- SiO2 (amorphous, OH surface density 4.1/nm²), etch step (*O)2Si(OH)2 + HCOOH(g) → (*O)Si(OCHO)(OH)2 + *OH (HCOOH breaking the Si-O back bond; once the site has reacted with 1 H2O), reaction site: Si, initial bonds to O: 1.61, 1.63, 1.63 and 1.63 Å, bond broken: 1.63 Å, cell area: 1.45 nm²: r2SCAN+rVV10 (remark: one patch of a glass that a learned potential made; one site of one small amorphous model; the surface is metastable, as it has a lower form; charges from the smooth valence density) total Bader charge of the atoms that came from the gas (at the transition state) -0.10 e, total Bader charge of the atoms that came from the gas (with the products adsorbed) -0.11 e
- (10-10) face of AlN with no preadsorbed species, etch step CHF3(g) → CF2 (near the surface, with no covalent bond to it) + F (on 1 Al) + H (on 1 N) (CHF3 breaking its C-F bond), 0.93 nm² surface cell: r2SCAN+rVV10 (remark: charges from the smooth valence density) total Bader charge of the atoms that came from the gas (at the transition state) -0.19 e, total Bader charge of the atoms that came from the gas (with the products adsorbed) -0.41 e
- In2O3(111) (bixbyite, fluorinated, 3.4 bridging F/nm²), etch step *InF2 + HCl(g) → *InF2-Cl + H (on 1 O) (HCl splitting its H-Cl bond), 1.78 nm² surface cell: r2SCAN+rVV10 (remark: charges from the smooth valence density) total Bader charge of the atoms that came from the gas (with the products adsorbed) 0.08 e
- wurtzite-phase ZnO (10-10) surface without adsorbates, etch step CH2F2(g) → CH2F (on 1 O and 1 Zn) + F (on 1 Zn) (CH2F2 breaking its C-F bond), 1.34 nm² surface cell: r2SCAN+rVV10 (remark: charges from the smooth valence density) total Bader charge of the atoms that came from the gas (at the transition state) -0.11 e, total Bader charge of the atoms that came from the gas (with the products adsorbed) -0.19 e
- bare β-Si3N4(10-10), etch step PF3(g) → F (on 1 Si) + PF2 (on 1 N), with the surface's N-Si and N-Si parted (PF3 breaking its P-F bond), 1.32 nm² cell: r2SCAN+rVV10 (remark: charges from the smooth valence density) total Bader charge of the atoms that came from the gas (with the products adsorbed) -0.20 e
- fluorinated β-Ga2O3(010), with 2.9 terminal F and 8.7 bridging F per nm², etch step *GaF2 + HF(g) → *GaF2-F + H (on 1 F) (HF splitting its H-F bond), at a site with one Ga that starts bonded to F at 1.75, F at 1.99, O at 1.87, O at 1.87 and O at 2.05 Å, 1.37 nm² cell: r2SCAN+rVV10 (remark: the path only exchanges a proton, and ends with the molecule whole; the surface is metastable, as it has a lower form; charges from the smooth valence density) total Bader charge of the atoms that came from the gas (with the products adsorbed) 0.07 e
- (10-10) face of GaN with no preadsorbed species, etch step COF2(g) → COF (on 1 Ga and 1 N) + F (on 1 Ga) (COF2 breaking its C-F bond), 0.99 nm² surface cell: r2SCAN+rVV10 (remark: the saddle covers only a later part of the step; charges from the smooth valence density) total Bader charge of the atoms that came from the gas (at the transition state) -0.48 e
- a-Al2O3 surface at a coverage of 7.2 F nm⁻², etch step HCl(g) → Cl (on 1 Al) + H (on 1 O) (HCl splitting its H-Cl bond, starting over Al and O), 1.11 nm² surface cell: r2SCAN+rVV10 (remark: a surface atom is also pulled from its site; one patch of a glass that a learned potential made; the product has a lower form; the surface is metastable, as it has a lower form; charges from the smooth valence density) total Bader charge of the atoms that came from the gas (with the products adsorbed) -0.13 e
- OH/4H-SiC(0001) (1 OH per surface Si site), etch step (*C)3Si(OH) + HCl(g) → (*C)2SiCl(OH) + *CH (HCl breaking the Si-C back bond), 0.98 nm² surface cell: r2SCAN+rVV10 (remark: on the hexagonally stacked one of this polytype's two terraces; charges from the smooth valence density) total Bader charge of the atoms that came from the gas (with the products adsorbed) -0.85 e